With LDA (VWN), we obtain for Ni2Lu Laves phase an electronic DOS in a window of about ±0.2 eV centered on the Fermi energy of 0.605 states/eV per atom.
With BEEF-vdW, we obtain for monoclinic Mn4CaBaAs4 (space group Pm, no. 6) (+2% biaxial strain in the (001) plane) an electronic DOS in a window of about ±0.2 eV centered on the Fermi energy of 0.696 states/eV per atom, a degree of spin polarisation around EF of 3.20 % and a largest single-site spin moment (m_max) of 3.210 μB.
Calculations on cubic Au3Co (space group Pm-3m, no. 221) (on the lattice of CoPt3) with DFT-PBEsol yield an electronic DOS in a window of about ±0.2 eV centered on the Fermi energy of 1.408 states/eV per atom, an average vF of 2.202 10⁵ m/s and a largest single-site spin moment (m_max) of 1.428 μB.
With DFT (LDA), we obtain for Mg3AuAg2 (space group P4/mmm) an electronic DOS in a window of about ±0.2 eV centered on the Fermi energy of 0.294 states/eV per atom.
Calculations on WHf2SSe5 (space group Cm) with DFT (r2SCAN) yield an electronic DOS in a window of about ±0.2 eV centered on the Fermi energy of 0.462 states/eV per atom.
With DFT-PBEsol, we obtain for Zr2InN (space group P63/mmc) an electronic DOS in a window of about ±0.2 eV centered on the Fermi energy of 0.398 states/eV per atom.
With TM, we obtain for Ba2OsP2 (space group I4/mmm) (at 2 GPa) an electronic DOS in a window of about ±0.2 eV centered on the Fermi energy of 0.420 states/eV per atom, a degree of spin polarisation around EF of -45.01 % and a largest single-site spin moment (m_max) of 0.297 μB.
Calculations on hexagonal SiS2 (space group P6_3/mmc, no. 194) with DFT (LDA) yield an electronic DOS in a window of about ±0.2 eV centered on the Fermi energy of 0.174 states/eV per atom and a relative energy vs. the I4/mcm polymorph of 373.8 meV/atom.